Relaxed structures from a DFT study of Ti on Ga's site near the interface of amorphous Al2O3 on amorphous InGaZnO4

They can include metastable forms and reference structures, such as a clean host or a free molecule. Learned potentials proposed many of the starting structures, and made any amorphous part.

A periodic cell (Al52Ga19In20O158TiZn20, charge +1), relaxed in r2SCAN:
270
Lattice="11 0 0 0 11 0 0 0 25.6374" pbc="T T T"
O 7.587 9.457 0.227
O 0.266 9.875 0.259
Ti 8.178 3.662 0.49
In 2.559 3.922 0.494
Zn 6.809 0.174 0.587
O 5.684 7.222 0.635
Zn 3.566 0.502 0.674
O 8.92 5.211 1.108
Ga 5.689 5.369 1.053
In 3.566 7.512 1.088
O 1.388 7.678 1.111
In 9.406 9.062 1.105
O 6.144 3.2 1.198
In 10.959 6.114 1.156
O 3.845 5.363 1.303
O 3.126 2.197 1.622
O 3.343 9.75 1.562
O 9.049 2.638 1.697
Zn 0.019 2.803 1.73
O 0.374 0.9 1.781
Zn 1.478 9.599 1.843
O 5.661 0.274 2.18
O 0.877 4.44 2.185
O 9.698 7.439 2.534
Ga 5.878 2.035 2.575
O 8.867 10.451 2.641
O 6.42 5.566 2.842
Zn 8.452 5.823 3.048
O 4.361 7.685 3.089
Ga 10.438 0.212 3.204
Ga 2.923 1.986 3.425
In 4.369 9.867 3.426
O 0.483 9.643 3.529
Zn 8.896 2.757 3.681
O 1.159 6.671 3.682
O 7.216 1.899 3.828
O 4.677 2.643 3.867
Zn 5.061 4.66 3.993
Ga 1.378 4.825 3.968
Ga 10.816 7.891 3.973
O 2.969 0.307 4.108
O 1.676 2.949 4.322
O 9.333 4.502 4.25
Zn 2.965 7.08 4.311
In 6.088 7.329 4.317
O 6.139 9.399 4.4
In 7.582 10.858 4.384
O 10.141 1.411 4.55
O 3.255 5.132 4.553
O 7.985 6.878 5.016
Zn 1.709 10.123 5.037
O 3.08 8.794 5.16
Ga 5.745 2.35 5.531
O 6.248 4.145 5.509
Zn 0.162 2.798 5.661
O 10.72 8.019 5.762
O 8.921 10.094 5.786
O 0.851 4.817 5.861
In 8.305 4.959 5.989
O 6.67 0.882 6.068
O 5.116 6.765 6.123
In 2.803 3.981 6.348
O 4.143 2.264 6.551
Zn 0.343 6.443 6.741
In 8.774 8.192 6.711
O 0.982 10.662 6.756
In 9.934 0.444 6.986
In 3.981 8.251 6.976
Zn 2.782 0.844 7.103
O 9.728 2.574 7.093
O 1.507 2.468 7.172
Zn 5.665 5.352 7.403
O 9.455 6.21 7.397
O 4.221 10.342 7.378
O 1.844 7.557 7.599
O 7.431 4.422 7.817
O 7.03 8.752 7.809
In 6.405 10.793 7.797
Ga 0.908 9.157 7.864
O 3.996 4.463 7.992
O 8.407 0.371 8.465
Ga 4.373 2.684 8.535
O 10.183 8.887 8.473
In 8.052 2.55 8.556
O 6.037 1.877 8.654
In 0.245 3.063 8.774
Zn 8.538 5.522 9.047
O 3.317 1.139 9.098
O 4.231 8.263 9.096
O 10.899 1.01 9.273
O 5.945 6.061 9.299
O 1.971 9.696 9.348
Ga 3.881 10.154 9.285
Zn 2.273 7.518 9.581
O 9.461 3.835 9.656
In 6.337 8.11 9.68
O 5.673 10.388 9.922
Zn 1.603 0.506 9.972
O 1.656 3.923 10.004
Ga 10.002 7.948 10.097
O 8.333 7.087 10.226
O 4.507 3.391 10.382
Ga 4.711 5.253 10.372
O 0.486 6.936 10.393
In 9.357 0.211 10.457
Zn 5.994 1.375 10.574
O 7.923 1.749 10.678
O 3.2 6.35 10.79
Ga 2.838 3.013 11.173
O 9.751 9.366 11.302
O 2.092 1.4 11.574
In 1.193 5.345 11.626
In 9.151 3.056 11.716
O 3.434 9.335 11.773
O 5.422 5.895 12.045
Zn 7.512 6.382 11.993
Ga 4.238 7.481 11.976
O 5.941 8.424 11.988
O 5.167 1.218 12.271
O 10.982 3.655 12.301
Zn 5.073 10.303 12.305
O 10.074 1.01 12.43
O 8.118 4.664 12.461
O 2.79 4.181 12.573
Ga 0.868 1.269 12.91
Ga 9.815 8.959 13.123
O 8.328 7.784 13.27
Ga 2.303 9.123 13.253
Zn 4.33 4.852 13.438
O 0.554 8.299 13.408
O 3.236 7.365 13.489
O 0.525 5.643 13.642
Ga 5.953 2.017 13.682
O 7.821 2.205 13.742
Ga 6.707 8.461 13.81
O 1.53 10.776 13.784
O 5.875 3.822 14.014
Al 0.045 4.01 14.1
Al 7.723 4.1 14.082
O 6.28 10.22 14.054
O 0.738 2.358 14.353
O 9.527 10.013 14.602
Al 0.635 7.02 14.652
In 9.325 1.121 14.786
O 9.4 3.827 14.864
O 7.442 5.62 15.05
O 3.108 9.273 15.057
O 5.709 7.632 15.225
O 4.108 5.715 15.322
Al 3.626 7.541 15.305
O 5.33 1.468 15.374
Al 1.933 10.498 15.52
O 10.214 7.308 15.643
O 1.967 6.795 15.739
Al 6.192 10.949 15.665
O 3.049 3.404 15.763
Al 5.8 5.741 15.828
O 0.671 4.268 15.98
Al 8.644 6.547 16.019
Al 1.378 2.522 16.061
Al 2.446 5.061 16.059
Al 9.829 9.052 16.132
O 7.831 0.354 16.216
O 2.24 1.014 16.273
O 8.154 8.294 16.315
O 0.509 9.727 16.305
Al 4.589 2.792 16.374
O 10.498 1.9 16.537
Al 9.772 3.601 16.674
O 5.719 4.144 16.761
O 5.525 9.775 16.784
Al 6.498 8.246 16.928
O 8.046 2.867 17.247
O 8.924 5.201 17.182
O 3.939 7.694 17.281
O 6.626 6.419 17.374
Al 7.249 4.392 17.612
O 2.766 10.233 17.733
Al 7.872 1.201 17.767
O 2.496 5.216 17.84
Al 4.192 9.336 17.847
O 4.29 1.992 17.905
O 1.531 2.614 18.029
Al 1.032 9.656 18.003
Al 2.644 1.1 18.119
Al 2.701 6.896 18.306
O 10.139 9.161 18.39
O 10.323 3.575 18.481
O 1.362 8.014 18.498
O 6.46 0.569 18.628
Al 10.858 1.817 18.591
Al 1.14 4.321 18.667
O 6.715 8.532 18.706
O 0.841 0.233 18.798
O 9.285 0.862 18.758
O 0.136 5.817 18.865
Al 9.456 5.125 19.143
Al 7.189 6.827 19.147
Al 10.687 7.521 19.162
O 7.477 4.809 19.321
O 8.941 6.914 19.272
Al 5.116 1.574 19.451
O 4.535 9.377 19.64
Al 9.462 10.325 19.6
Al 6.358 10.006 19.778
O 3.329 0.973 19.874
O 3.41 6.75 19.934
O 0.398 1.931 20.4
O 6.02 2.847 20.437
O 1.79 4.237 20.396
O 5.936 6.421 20.359
O 7.983 10.169 20.477
Al 0.943 0.229 20.679
Al 4.81 7.785 20.743
Al 6.189 4.659 20.794
O 2.071 9.813 20.831
O 5.56 0.404 20.863
O 9.799 4.828 20.871
O 0.087 7.647 20.902
Al 3.744 10.557 20.905
O 10.426 10.373 21.041
Al 2.895 5.478 21.051
Al 1.143 2.998 21.521
O 6.163 8.816 21.468
O 4.34 4.594 21.635
Al 10.945 6.016 21.662
Al 1.661 8.239 21.742
Al 6.615 1.706 21.807
O 3.562 8.212 22.013
O 1.701 6.277 22.102
Al 7.581 9.632 22.11
O 8.306 2.366 22.284
O 7.272 4.854 22.281
Al 9.03 4.173 22.351
O 0.968 0.498 22.501
O 2.576 2.55 22.578
O 0.003 3.653 22.689
O 3.827 10.985 22.717
Al 10.591 10.257 22.842
Al 4.1 3.398 22.92
O 6.978 0.127 22.972
O 9.809 5.989 23.046
O 9.043 9.087 22.98
O 5.598 2.448 23.092
Al 2.423 0.886 23.309
O 0.745 8.868 23.265
O 5.058 6.464 23.562
Al 4.14 7.907 23.629
Al 6.6 5.746 23.668
Al 5.322 10.84 23.668
Al 9.271 7.48 23.771
Al 8.706 1.713 23.896
O 10.001 0.519 24.2
O 7.588 7.147 24.205
O 5.352 9.146 24.227
Al 0.018 3.839 24.411
O 9.219 3.526 24.45
O 4.058 3.462 24.705
O 2.819 8.021 24.753
O 2.127 0.504 24.966
Al 5.709 2.641 24.974
Al 1.038 8.38 25.001
O 5.145 0.829 25.144
O 6.601 4.618 25.072
O 7.47 1.861 25.166
O 0.964 5.087 25.191
O 10.25 7.634 25.249
Al 6.553 8.227 25.167
O 0.563 2.524 25.434
Al 0.43 0.693 25.531

A periodic cell (Al52Ga19In20O158TiZn20, charge +1), relaxed in r2SCAN:
270
Lattice="11 0 0 0 11 0 0 0 25.6374" pbc="T T T"
O 7.6 9.46 0.211
O 0.272 9.861 0.247
Ti 8.239 3.711 0.396
In 2.582 3.938 0.498
O 5.701 7.215 0.637
Zn 6.825 0.167 0.651
Zn 3.545 0.51 0.663
Ga 5.706 5.354 1.066
In 3.581 7.513 1.09
O 1.402 7.672 1.112
In 9.415 9.053 1.102
O 6.112 3.192 1.179
O 8.903 5.248 1.156
In 10.962 6.107 1.167
O 3.86 5.367 1.307
O 3.106 2.198 1.617
O 9.064 2.665 1.648
O 3.351 9.766 1.563
Zn 0.027 2.795 1.694
O 0.372 0.885 1.767
Zn 1.482 9.609 1.837
O 5.71 0.272 2.247
O 0.885 4.43 2.183
O 9.703 7.458 2.539
Ga 5.888 2.058 2.577
O 8.851 10.476 2.604
O 6.412 5.557 2.857
Zn 8.456 5.819 3.063
O 4.354 7.686 3.089
Ga 10.428 0.216 3.192
Ga 2.917 1.992 3.426
In 4.353 9.864 3.442
O 0.477 9.65 3.522
Zn 8.913 2.772 3.619
O 1.147 6.669 3.679
O 7.229 1.939 3.828
O 4.671 2.645 3.865
Zn 5.05 4.662 3.998
Ga 1.372 4.825 3.969
Ga 10.815 7.9 3.976
O 2.959 0.313 4.111
O 1.673 2.953 4.328
O 9.359 4.494 4.262
Zn 2.954 7.08 4.305
In 6.084 7.32 4.317
In 7.54 10.867 4.331
O 6.12 9.386 4.416
O 10.138 1.405 4.553
O 3.249 5.136 4.555
O 7.984 6.861 5.008
Zn 1.694 10.134 5.037
O 3.061 8.798 5.151
Ga 5.741 2.359 5.531
O 6.237 4.154 5.52
Zn 0.155 2.831 5.656
O 8.887 10.077 5.724
O 10.718 8.031 5.764
O 0.857 4.832 5.869
O 6.657 0.877 6.042
In 8.313 4.943 5.991
O 5.104 6.769 6.12
In 2.804 3.992 6.357
O 4.141 2.273 6.554
Zn 0.34 6.455 6.747
In 8.767 8.191 6.696
O 0.952 10.676 6.748
In 9.896 0.467 6.87
In 3.965 8.255 6.968
Zn 2.773 0.856 7.1
O 9.728 2.591 7.079
O 1.507 2.477 7.171
Zn 5.668 5.352 7.391
O 9.451 6.212 7.393
O 4.213 10.348 7.362
O 1.834 7.577 7.6
O 7.434 4.416 7.818
O 7.034 8.755 7.801
In 6.411 10.793 7.776
Ga 0.889 9.178 7.868
O 4.001 4.468 8.003
O 8.431 0.377 8.419
Ga 4.382 2.684 8.534
O 10.172 8.882 8.48
O 6.046 1.872 8.645
In 8.063 2.546 8.553
In 0.25 3.06 8.777
Zn 8.538 5.52 9.043
O 3.325 1.14 9.095
O 4.23 8.269 9.087
O 10.917 1.032 9.315
O 5.948 6.067 9.286
O 1.97 9.704 9.343
Ga 3.885 10.16 9.267
Zn 2.27 7.529 9.58
O 9.464 3.834 9.657
In 6.337 8.113 9.67
O 5.681 10.384 9.903
Zn 1.618 0.509 9.987
O 1.664 3.923 10.007
Ga 10.002 7.939 10.098
O 8.332 7.081 10.226
In 9.371 0.194 10.43
O 4.518 3.391 10.381
Ga 4.71 5.255 10.351
O 0.489 6.933 10.398
Zn 6.007 1.359 10.562
O 7.937 1.727 10.666
O 3.205 6.353 10.78
Ga 2.849 3.016 11.174
O 9.752 9.36 11.303
O 2.118 1.401 11.588
In 1.196 5.34 11.626
In 9.16 3.038 11.711
O 3.436 9.328 11.769
O 5.43 5.893 12.031
Zn 7.517 6.368 11.985
Ga 4.244 7.478 11.967
O 5.944 8.426 11.982
O 5.179 1.212 12.262
O 10.991 3.64 12.303
Zn 5.073 10.299 12.302
O 10.076 1 12.443
O 8.131 4.652 12.458
O 2.798 4.186 12.574
Ga 0.873 1.271 12.904
Ga 9.82 8.954 13.125
Ga 2.307 9.113 13.246
O 8.335 7.774 13.268
Zn 4.343 4.856 13.427
O 0.56 8.29 13.408
O 3.247 7.357 13.485
O 0.526 5.634 13.644
Ga 5.959 2.015 13.672
O 7.825 2.198 13.739
Ga 6.713 8.453 13.8
O 1.533 10.769 13.771
O 5.882 3.819 14.011
O 6.287 10.212 14.048
Al 0.052 3.999 14.101
Al 7.733 4.09 14.08
O 0.748 2.349 14.357
O 9.536 10 14.611
Al 0.643 7.011 14.651
In 9.336 1.11 14.774
O 9.408 3.813 14.868
O 7.454 5.61 15.051
O 3.116 9.267 15.052
O 5.719 7.626 15.222
O 4.118 5.709 15.323
Al 3.636 7.535 15.299
O 5.337 1.462 15.364
Al 1.937 10.494 15.501
O 1.979 6.787 15.737
O 10.228 7.297 15.651
Al 6.2 10.944 15.655
O 3.056 3.395 15.764
Al 5.811 5.733 15.824
O 0.679 4.258 15.985
Al 8.657 6.537 16.019
Al 1.388 2.51 16.063
Al 2.454 5.052 16.057
Al 9.844 9.041 16.143
O 7.835 0.352 16.213
O 2.248 0.998 16.272
O 8.166 8.282 16.318
O 0.528 9.716 16.299
Al 4.6 2.786 16.365
O 10.507 1.889 16.542
Al 9.782 3.592 16.678
O 5.73 4.136 16.759
O 5.54 9.773 16.782
Al 6.508 8.24 16.922
O 8.935 5.192 17.185
O 8.055 2.859 17.26
O 3.955 7.691 17.285
O 6.633 6.413 17.373
Al 7.26 4.388 17.611
O 2.787 10.224 17.748
Al 7.882 1.191 17.765
O 2.501 5.208 17.841
O 4.301 1.98 17.894
Al 4.215 9.331 17.853
O 1.546 2.598 18.031
Al 1.055 9.643 17.994
Al 2.66 1.085 18.114
Al 2.719 6.886 18.304
O 10.147 9.145 18.366
O 10.335 3.562 18.485
O 1.371 7.996 18.482
O 6.471 0.56 18.641
Al 10.869 1.802 18.587
Al 1.152 4.304 18.672
O 6.724 8.53 18.705
O 0.852 0.217 18.796
O 9.293 0.845 18.758
O 0.146 5.795 18.905
Al 7.204 6.824 19.138
Al 9.459 5.102 19.17
Al 10.7 7.507 19.152
O 7.482 4.812 19.32
O 8.955 6.903 19.276
Al 5.121 1.566 19.439
Al 9.479 10.303 19.586
O 4.561 9.386 19.654
Al 6.38 10.005 19.784
O 3.374 0.954 19.875
O 3.43 6.742 19.932
O 0.413 1.912 20.398
O 6.005 2.879 20.396
O 1.813 4.213 20.394
O 5.958 6.434 20.365
O 8.006 10.134 20.477
Al 0.948 0.212 20.677
Al 4.821 7.782 20.748
Al 6.203 4.681 20.793
O 2.084 9.801 20.826
O 5.625 0.424 20.905
O 9.783 4.788 20.896
O 0.103 7.649 20.885
Al 3.749 10.537 20.919
Al 2.908 5.462 21.044
O 10.439 10.348 21.027
Al 1.147 2.985 21.522
O 6.165 8.822 21.485
O 4.354 4.587 21.643
Al 10.946 6.008 21.63
Al 6.598 1.791 21.74
Al 1.675 8.214 21.734
O 3.574 8.212 22.011
O 1.71 6.266 22.077
Al 7.619 9.568 22.098
O 8.28 2.305 22.306
O 7.272 4.822 22.288
Al 9.05 4.134 22.433
O 0.98 0.465 22.499
O 2.587 2.528 22.567
O 0.015 3.628 22.691
O 3.849 10.976 22.726
Al 10.619 10.202 22.822
Al 4.104 3.38 22.92
O 9.85 6.016 23.018
O 9.073 9.034 22.95
O 7.096 0.073 23.067
O 5.591 2.396 23.088
Al 2.428 0.873 23.306
O 0.772 8.836 23.261
O 5.079 6.47 23.55
Al 4.156 7.908 23.628
Al 6.614 5.737 23.668
Al 5.346 10.845 23.682
Al 8.436 1.257 23.759
Al 9.293 7.456 23.778
O 9.948 0.4 24.15
O 7.604 7.138 24.205
O 5.371 9.146 24.222
Al 0.003 3.848 24.406
O 9.197 3.816 24.419
O 4.07 3.449 24.699
O 2.838 8.017 24.757
O 2.111 0.514 24.962
Al 5.724 2.636 24.995
Al 1.053 8.362 25.004
O 7.498 1.855 25.142
O 6.6 4.616 25.073
O 5.166 0.814 25.169
O 0.989 5.06 25.202
Al 6.567 8.219 25.166
O 10.265 7.618 25.257
O 0.462 2.486 25.393
Al 0.394 0.675 25.504

A periodic cell (Al52Ga19In20O158TiZn20, charge +1), relaxed in r2SCAN:
270
Lattice="11 0 0 0 11 0 0 0 25.6374" pbc="T T T"
O 7.599 9.474 0.222
O 0.272 9.872 0.253
Ti 8.237 3.724 0.398
In 2.582 3.95 0.505
Zn 6.814 0.18 0.645
O 5.699 7.225 0.641
Zn 3.558 0.52 0.674
Ga 5.705 5.364 1.074
In 3.581 7.526 1.099
O 1.401 7.681 1.119
In 9.414 9.066 1.115
O 6.116 3.21 1.186
O 8.901 5.262 1.156
In 10.96 6.117 1.174
O 3.859 5.38 1.317
O 3.104 2.212 1.621
O 9.061 2.678 1.647
O 3.35 9.769 1.566
Zn 0.025 2.804 1.699
O 0.378 0.895 1.767
Zn 1.482 9.62 1.842
O 5.66 0.299 2.209
O 0.879 4.439 2.195
O 9.707 7.468 2.549
Ga 5.885 2.069 2.579
O 8.86 10.476 2.631
O 6.412 5.576 2.866
Zn 8.454 5.833 3.061
O 4.363 7.704 3.099
Ga 10.438 0.231 3.196
Ga 2.923 2.002 3.429
In 4.371 9.884 3.438
O 0.484 9.661 3.531
Zn 8.903 2.785 3.617
O 1.153 6.679 3.691
O 7.222 1.932 3.832
O 4.674 2.661 3.87
Zn 5.05 4.68 4.01
Ga 1.369 4.833 3.978
Ga 10.821 7.911 3.985
O 2.97 0.322 4.111
O 1.686 2.96 4.343
O 9.34 4.509 4.262
Zn 2.961 7.094 4.314
In 6.094 7.346 4.322
O 6.15 9.416 4.401
In 7.588 10.887 4.387
O 10.132 1.436 4.53
O 3.247 5.149 4.566
O 7.99 6.887 5.022
Zn 1.708 10.141 5.038
O 3.076 8.808 5.166
Ga 5.743 2.365 5.534
O 6.236 4.162 5.527
Zn 0.147 2.803 5.657
O 10.728 8.037 5.775
O 8.924 10.11 5.79
O 0.842 4.822 5.871
In 8.306 4.963 5.993
O 6.669 0.896 6.07
O 5.12 6.779 6.126
In 2.795 3.983 6.352
O 4.141 2.269 6.556
Zn 0.341 6.45 6.746
In 8.774 8.202 6.711
O 0.984 10.67 6.763
In 9.936 0.446 7.004
In 3.979 8.257 6.98
Zn 2.78 0.851 7.106
O 9.727 2.573 7.103
O 1.501 2.47 7.176
Zn 5.664 5.352 7.396
O 9.453 6.222 7.402
O 4.224 10.349 7.383
O 1.846 7.559 7.605
O 7.436 4.426 7.822
O 7.032 8.763 7.811
In 6.403 10.802 7.797
Ga 0.908 9.159 7.863
O 3.993 4.47 7.996
O 8.403 0.374 8.477
Ga 4.372 2.69 8.534
O 10.185 8.897 8.481
In 8.053 2.556 8.562
O 6.037 1.883 8.657
In 0.245 3.069 8.777
Zn 8.54 5.53 9.049
O 3.317 1.145 9.101
O 4.234 8.269 9.101
O 10.895 1.016 9.285
O 5.947 6.066 9.295
O 1.972 9.7 9.35
Ga 3.882 10.159 9.289
Zn 2.273 7.524 9.587
O 9.464 3.844 9.663
In 6.34 8.114 9.677
O 5.671 10.395 9.933
Zn 1.603 0.509 9.972
O 1.655 3.93 10.01
Ga 10.005 7.956 10.104
O 8.335 7.095 10.231
O 4.509 3.395 10.384
Ga 4.712 5.258 10.365
O 0.487 6.943 10.404
In 9.353 0.216 10.467
Zn 5.992 1.388 10.575
O 7.923 1.759 10.687
O 3.203 6.354 10.792
Ga 2.84 3.019 11.174
O 9.754 9.373 11.314
O 2.092 1.407 11.574
In 1.196 5.349 11.633
In 9.156 3.066 11.718
O 3.441 9.335 11.773
O 5.426 5.897 12.042
Zn 7.516 6.388 11.995
Ga 4.244 7.483 11.976
O 5.949 8.425 11.991
O 5.17 1.223 12.275
O 10.988 3.655 12.312
Zn 5.086 10.306 12.29
O 10.072 1.016 12.444
O 8.127 4.673 12.472
O 2.794 4.185 12.579
Ga 0.87 1.279 12.91
Ga 9.822 8.964 13.136
O 8.337 7.787 13.28
Ga 2.311 9.125 13.251
Zn 4.337 4.858 13.436
O 0.562 8.302 13.416
O 3.246 7.368 13.492
Ga 5.958 2.025 13.682
O 0.532 5.645 13.653
O 7.824 2.211 13.751
Ga 6.714 8.465 13.811
O 1.536 10.781 13.775
O 5.879 3.829 14.022
Al 0.051 4.012 14.109
Al 7.73 4.103 14.091
O 6.292 10.225 14.053
O 0.743 2.358 14.363
O 9.539 10.015 14.62
Al 0.645 7.024 14.659
In 9.333 1.124 14.788
O 9.407 3.828 14.876
O 7.451 5.622 15.061
O 3.117 9.279 15.057
O 5.717 7.638 15.23
O 4.116 5.72 15.329
Al 3.635 7.547 15.306
O 5.336 1.472 15.374
Al 1.938 10.505 15.506
O 1.979 6.8 15.746
O 10.228 7.31 15.658
Al 6.2 10.954 15.661
O 3.055 3.406 15.769
Al 5.809 5.745 15.833
O 0.679 4.269 15.991
Al 8.656 6.549 16.025
Al 1.386 2.522 16.069
Al 2.454 5.064 16.064
O 7.835 0.363 16.222
Al 9.844 9.054 16.153
O 2.247 1.01 16.278
O 8.165 8.294 16.323
O 0.529 9.728 16.305
Al 4.599 2.799 16.372
O 10.505 1.902 16.549
Al 9.781 3.605 16.686
O 5.728 4.149 16.767
O 5.539 9.785 16.788
Al 6.508 8.252 16.93
O 8.935 5.205 17.192
O 8.053 2.872 17.267
O 3.955 7.703 17.291
O 6.631 6.426 17.381
Al 7.258 4.401 17.618
Al 7.88 1.204 17.773
O 2.501 5.22 17.848
O 2.787 10.237 17.755
O 4.299 1.993 17.9
Al 4.215 9.344 17.86
O 1.544 2.61 18.037
Al 1.056 9.656 18
Al 2.659 1.098 18.121
Al 2.718 6.899 18.309
O 10.146 9.158 18.369
O 10.334 3.574 18.492
O 1.37 8.009 18.488
O 6.469 0.573 18.647
Al 10.868 1.815 18.595
Al 1.151 4.317 18.678
O 6.723 8.543 18.711
O 0.851 0.229 18.802
O 9.292 0.858 18.765
O 0.145 5.808 18.908
Al 7.204 6.837 19.146
Al 9.459 5.116 19.177
Al 10.7 7.52 19.158
O 7.482 4.826 19.327
O 8.954 6.917 19.282
Al 5.12 1.579 19.445
Al 9.479 10.316 19.592
O 4.561 9.399 19.66
Al 6.379 10.019 19.791
O 3.373 0.966 19.881
O 3.429 6.756 19.938
O 0.413 1.925 20.405
O 6.005 2.893 20.398
O 1.812 4.226 20.399
O 5.957 6.448 20.371
O 8.006 10.146 20.481
Al 0.948 0.224 20.684
Al 6.202 4.695 20.799
Al 4.82 7.795 20.756
O 2.082 9.812 20.829
O 5.625 0.439 20.911
O 9.783 4.802 20.903
O 0.103 7.661 20.891
Al 3.746 10.548 20.924
Al 2.907 5.475 21.049
O 10.438 10.361 21.034
Al 1.148 2.998 21.529
O 6.164 8.837 21.492
O 4.353 4.6 21.646
Al 10.945 6.02 21.639
Al 6.599 1.807 21.743
Al 1.674 8.227 21.741
O 3.573 8.226 22.018
O 1.71 6.279 22.084
Al 7.62 9.58 22.104
O 8.281 2.318 22.31
O 7.272 4.837 22.292
Al 9.05 4.147 22.439
O 0.982 0.476 22.506
O 2.588 2.541 22.573
O 0.018 3.644 22.696
O 3.848 10.987 22.727
Al 10.619 10.214 22.829
Al 4.104 3.395 22.924
O 9.85 6.03 23.025
O 9.073 9.046 22.956
O 7.098 0.086 23.072
O 5.593 2.418 23.088
Al 2.43 0.885 23.314
O 0.771 8.847 23.267
O 5.078 6.483 23.55
Al 4.155 7.92 23.636
Al 6.613 5.752 23.672
Al 5.345 10.855 23.68
Al 8.437 1.271 23.763
Al 9.292 7.469 23.787
O 9.948 0.412 24.154
O 7.602 7.152 24.212
O 5.37 9.158 24.23
O 9.197 3.827 24.421
Al 0.003 3.859 24.411
O 4.069 3.466 24.703
O 2.837 8.026 24.763
O 2.117 0.525 24.97
Al 5.724 2.653 24.995
Al 1.052 8.372 25.011
O 7.497 1.87 25.144
O 6.598 4.628 25.075
O 5.163 0.833 25.158
O 0.988 5.07 25.211
Al 6.567 8.232 25.174
O 10.262 7.631 25.266
O 0.462 2.496 25.396
Al 0.399 0.686 25.509
